InGaZnO4 (R3m) containing 3.1×10²¹ cm⁻³ of Sb_Ga defects (25% of Ga sites), crystalline, Ga and Zn in distinct layers, ordered neutral dopants, lattice constants fixed at pristine r2SCAN values, dopant site symmetry m, SOC neglected by r2SCAN (remark: not checked against measurements) → calculated average position of the impurity-derived gap band with respect to the valence band top 0.17 eV, calculated E_min − E_VBM for the impurity band in the gap 0.03 eV, calculated top of the impurity band in the band gap, measured from the valence band maximum 0.24 eV, fractional occupation of the impurity band in the band gap 100 %, proportion of the impurity-induced gap states residing on antimony 24 %, projection of the in-gap impurity band onto the atoms adjacent to Sb 44 %